Within r²SCAN+rVV10, an F atom (in F4Mo; bonded to Mo, and to W of the surface; one of 3 alike) of reacted MoF6 (split into F4Mo (on W) and 2 × F (on W)) on clean W(110) (coverage = 0.88/nm2) (remark: other products may be lower) is found to have a bonded F–Mo distance of 2.05 angstrom, a F–W bond length to the surface of 2.12 angstrom and a height above the topmost non-hydrogen atom of the adsorbate-free surface of 2.2 angstrom.
Within r²SCAN, N on Si's site in diamond cubic Si (space group Fd-3m) (net spin 1 μB at charge 0 and 0 μB at charge -1) (remark: such values missed their lab check) is found to have a ΔE$_{rel}$ at q = 0, initial geometry q = -1 of 0.21 eV, a dimensionless Huang–Rhys coupling constant S for the defect relaxing in charge state 0 from its charge -1 geometry of 8.7, an effective phonon frequency ħΩ for charge state 0 in the 0/-1 configuration coordinate diagram of 24 meV, a ΔE$_{rel}$ at q = -1, initial geometry q = 0 of 0.13 eV, a dimensionless Huang–Rhys coupling constant S for the defect relaxing in charge state -1 from its charge 0 geometry of 6.2 and an effective phonon frequency ħΩ for charge state -1 in the 0/-1 configuration coordinate diagram of 20 meV.
Within r²SCAN+rVV10, wurtzite Al$_{0.67}$Sc$_{0.33}$N with 12.5% Zn on the cation sublattice compensated by V_N on 4.17% of N sites (unstressed, disorder represented by a single Al$_{26}$Sc$_{16}$Zn$_{6}$N$_{46}$ quasirandom cell) is found to have a (Z*$_{11}$ + Z*$_{22}$)/2 of Al, mean, with axis 3 along c of 2.62 e, an average cc component of the Born effective charge tensor of Al of 2.73 e, a (Z*$_{11}$ + Z*$_{22}$)/2 of Sc, mean, with axis 3 along c of 3.00 e, an average cc component of the Born effective charge tensor of Sc of 3.33 e, a (Z*$_{11}$ + Z*$_{22}$)/2 of Zn, mean, with axis 3 along c of 1.77 e and an average cc component of the Born effective charge tensor of Zn of 1.66 e.
Within r²SCAN, polar orthorhombic (Pca21) ZrO2 ((001) film at -2% biaxial strain, uniform polarization reversal through the tetragonal structure) (remark: the same calculation in r2SCAN+rVV10 missed its lab check; real films switch at far lower fields) is found to have an intrinsic coercive field from the maximum slope of the switching path, forward of 11.7 MV/cm and a homogeneous-switching coercive field from the path's steepest slope, backward of 11.7 MV/cm.
Within optB86b-vdW, a bilayer of α-In2Se3-type Ga2S3 (fourfold side down) on α-In2Se3-type Ga2S3 (fourfold side up) sliding from AcBbA BcCaB to AcBbA CaAbC stacking (sites lettered from the bottom, anions in capitals) (remark: the same calculation in r2SCAN+rVV10 missed its lab check; sensitive to the choice of valence shells) is found to have a FK-model width of a shear domain boundary of 4.06 nm.
The As$_\text{Zr}$ defect in ordered Hf$_{0.5}$Zr$_{0.5}$O$_{2}$ (space group P2$_{1}$) (ordered alloy) was studied in HSE (remark: this method missed its lab check), where its highest stable defect charge state equals 1 e and its minimum stable charge q$_{min}$ equals -1 e.
Within CCSD(T)//PBE0-D3(BJ), the gas-phase reaction MoCl5(NCMe) → MoCl5 + MeCN (NCMe: acetonitrile) is found to have a BDE at 298 K of 60.8 kJ mol⁻¹.
Within rev-vdW-DF2, IrH(PF$_{3}$)$_{4}$_ad → Ir(PF$_{3}$)$_{4}$_ad + H_ad on IrSi (011) (Si-terminated, axes b < a < c) (remark: the barrier may be too low, as DFT didn't follow the whole path) is found to have a length of the breaking Ir-H bond in the transition state of 2.33 angstrom, a modulus of the imaginary harmonic frequency of the transition structure on a rigid slab of 282 cm^-1, a net adsorbate charge at the transition state from Bader analysis of -0.85 e and a change in forward activation energy on including zero-point energy of -0.07 eV.
the gas-phase dissociation Hmmp → CH3OCHC(CH3)2OH + H (parent molecule: 1-methoxy-2-methyl-2-propanol) was studied in r²SCAN-D4//ωB97X-D3(BJ) (remark: not checked against measurements), where its bond dissociation energy (BDE) at 0 K equals 3.85 eV.
Within LAK on r²SCAN geometries, an O atom (bonded to 2 In and 2 Ga; 3.29 Å from the defect) at interstitial H (charge -1; as H on metal; nearest metals Ga at 1.8 Å, In at 2.0 Å, Ga at 2.9 Å, In at 2.9 Å and In at 3.0 Å) in amorphous InGaZnO$_{4}$ (a-InGaZnO$_{4}$) (remark: such values missed their lab check; a learned potential made the glass; usually not the lowest form at this charge) is found to have a ¹⁷O quadrupole coupling constant (C_Q) of 1.45 MHz.
a neutral Tc atom interacting with a neutral Tl atom in vacuum (best candidate found for the electronic ground state) was studied in scalar-relativistic r²SCAN, where its HOMO level at 0.4 Å separation equals -2.96 eV, its HOMO level at 0.45 Å separation equals -3.20 eV, its HOMO level at 0.5 Å separation equals -3.91 eV, its HOMO level at 0.6 Å separation equals -5.22 eV, its HOMO level at 0.7 Å separation equals -4.95 eV and its HOMO level at 0.8 Å separation equals -4.69 eV.
The reaction ZnEt2 → C4H9Zn* + H* (by C-H scission; ZnEt2 = diethylzinc) on clean Mo(110) (1.12 nm² supercell, gas pressure 10 Pa) was studied in transition-state theory on optB88-vdW//r²SCAN+rVV10 (remark: r2SCAN+rVV10 missed its lab check on sticking probabilities; other bonds change too; with estimated vibrations), where its log10 of net reaction events per site per second at 150 °C, disregarding competing reactions equals 4.4, its log10 of net reaction events per site per second at 250 °C, disregarding competing reactions equals 4.3, its log10 of net reaction events per site per second at 350 °C, disregarding competing reactions equals 4.3 and its log10 of net reaction events per site per second at 450 °C, disregarding competing reactions equals 4.2.
the reaction Al(CH3)3Cl* + Rh(PF3)2* → Rh(CH3)(PF3)2* + Al(CH3)2Cl* on Rh(211) was studied in rev-vdW-DF2 (remark: this method missed its lab check; a pose with a barely broken bond is lower; only an estimate, as no saddle converged), where its ΔE‡ from the separately adsorbed reactants equals 0.83 eV.
a neutral As atom interacting with a neutral Pb atom in vacuum (lowest-energy electronic solution found, interaction potential in units of the bare nucleus–nucleus Coulomb energy) was studied in scalar-relativistic r²SCAN (remark: not checked against measurements), where its φ(r = 0.8 Å) equals 0.0124, its φ(r = 0.9 Å) equals 0.00856 and its φ(r = 1 Å) equals 0.00589.
Within PBEsol on HSE06 geometries, the V$_\text{Hf}$ defect in monoclinic HfO$_{2}$ (space group P2$_{1}$/c) (charge +1, spin 1/2, about C1 symmetry, nucleus: Hf with 7 O at 2.02 to 2.24 Å, 4.22 Å from the atom with the most spin) (remark: a lower, rearranged state exists; the state is in doubt) is found to have a net spin within the atom's Voronoi cell of 0.009 electrons.
Within PBE0-D3(BJ)//ωB97X-D3(BJ), gaseous Mo(acac) (name: (acetylacetonato)molybdenum) (remark: not checked against measurements; a ground state's spin is unsure) is found to have a vertical IE of 5.75 eV, an adiabatic ionization potential of 5.30 eV, a vertical electron affinity of 0.54 eV, an adiabatic electron affinity (EA_a) of 0.90 eV and an anion VDE of 1.00 eV.